{"formula": "orthorhombic AlFe₃Ti₃Sb₃", "sg": "Imm2", "case": "neutral V_Fe center, iron chemical potential at its upper limit", "xc": "DFT-r2SCAN", "energy of formation [eV]": 0.85}
{"formula": "rhombohedral Zr₇Cs₃BCl₂₀", "sg": "R-3c", "case": "neutral V_Cl center, chlorine chemical potential at its upper limit", "xc": "r²SCAN+rVV10", "energy of formation [eV]": 3.81}
{"formula": "tetragonal SnIrTa", "sg": "P4₂/mmc", "case": "neutral V_Ir center, iridium chemical potential at its upper limit", "xc": "DFT-r2SCAN", "energy of formation [eV]": 4.94}
{"formula": "Cu3WO6", "sg": "Pa-3", "case": "neutral O vacancy, O-rich", "xc": "DFT-r2SCAN", "energy of formation [eV]": 2.99}
{"formula": "rhombohedral Li₃SiS", "sg": "R-3m", "case": "neutral V_S center, sulfur chemical potential at its upper limit", "xc": "DFT-r2SCAN", "energy of formation [eV]": 5.12}
{"formula": "TaO(AsO4)", "sg": "Pca21", "case": "neutral O vacancy, O-rich", "xc": "DFT-r2SCAN", "energy of formation [eV]": 2.28}
{"formula": "rhombohedral BiAlB₂O₆", "sg": "R-3c", "case": "neutral V_O center, oxygen chemical potential at its upper limit", "xc": "DFT-r2SCAN", "energy of formation [eV]": 6.13}
{"formula": "ZnHfZrN3", "sg": "Cm", "case": "neutral Zn vacancy, Zn-rich", "xc": "DFT-r2SCAN", "energy of formation [eV]": -0.21}
{"formula": "orthorhombic Hf₃NiS₆", "sg": "Pnma", "case": "neutral V_S center, sulfur chemical potential at its upper limit", "xc": "DFT-r2SCAN", "energy of formation [eV]": 4.24}
{"formula": "triclinic Ta₃Ni₅O₁₂", "sg": "P1", "case": "neutral V_O center, oxygen chemical potential at its upper limit", "xc": "DFT-r2SCAN", "energy of formation [eV]": 3.28}
{"formula": "tetragonal Al₂CoFe", "sg": "I4/mmm", "case": "neutral V_Fe center, iron chemical potential at its upper limit", "xc": "DFT-r2SCAN", "energy of formation [eV]": 0.60}
{"formula": "zircon-type VLuO₄", "case": "neutral Va_O center, oxygen chemical potential at its upper limit", "xc": "r²SCAN+rVV10", "energy of formation [eV]": 5.79}
{"formula": "rhombohedral Cu₃Na₃P₂", "sg": "R-3m", "case": "neutral V_Cu center, copper chemical potential at its upper limit", "xc": "DFT-r2SCAN", "energy of formation [eV]": 1.20}
{"formula": "monoclinic VCrS₃", "sg": "P2₁/m", "case": "neutral Va_V center, vanadium chemical potential at its upper limit", "xc": "DFT-r2SCAN", "energy of formation [eV]": 3.53}
{"formula": "monoclinic Ba₇Si₂₁N₃₂", "sg": "Pm", "case": "neutral V_Si center, silicon chemical potential at its upper limit", "xc": "DFT-r2SCAN", "energy of formation [eV]": 0.44}
{"formula": "monoclinic NiMg₂LiO₄", "sg": "C2/m", "case": "neutral V_O center, oxygen chemical potential at its upper limit", "xc": "r²SCAN+U", "energy of formation [eV]": 2.87}